Calculated properties

Task: estimate the r2SCAN result for a Zn atom (bonded to 4 O; 3.91 Å from the defect) at an O vacancy (charge 0; the missing O was bonded to 1 In and 2 Ga; nearest metals Ga at 1.5 Å, In at 1.9 Å, Ga at 2.7 Å, Zn at 3.2 Å and Zn at 3.3 Å) in low-density amorphous InGaZnO₄ (4.75 g/cm³) (remark: such values missed their lab check; a learned potential made the glass).
Answer: ⁶⁷Zn NQCC (C_Q) 22.0 MHz and η_Q 0.64

Task: estimate the LAK on r²SCAN geometries result for a Zn atom (bonded to 4 O at 1.95 to 2.05 Å) in amorphous In-Ga-Zn oxide (In:Ga:Zn = 1:3:6) (defect-free, quenched sample 2) (remark: such values missed their lab check; a learned potential made the glass; the sign means little, as η is near 1).
Answer: ⁶⁷Zn NQCC (C_Q) -7.0 MHz

Q: What does HSE06 on r²SCAN geometries give for a Zn atom (bonded to 4 O; 3.23 Å from the defect) at an O vacancy holding one H (charge +1; as H on metal; the missing O was bonded to 3 Ga; nearest metals Ga at 1.7 Å, Ga at 2.0 Å, Ga at 2.7 Å, Zn at 3.2 Å and Zn at 3.2 Å) in gallium zinc oxide (amorphous, 1 Ga per 1 Zn) (remark: such values missed their lab check; a learned potential made the glass)?
A: The ⁶⁷Zn NQCC (C_Q) is -27.8 MHz.

Task: estimate the r2SCAN result for a Zn atom (bonded to 4 O; 3.21 Å from the defect) at an O vacancy holding two H (charge 0; as two H on metals; the missing O was bonded to 4 In; nearest metals In at 2.1 Å, In at 2.2 Å, In at 2.6 Å, In at 2.6 Å and In at 3.3 Å) in non-crystalline In–Ga–Zn oxide with [In]:[Ga]:[Zn] = 4:2:3 (remark: such values missed their lab check; a learned potential made the glass).
Answer: ⁶⁷Zn NQCC (C_Q) -22.9 MHz and η_Q 0.73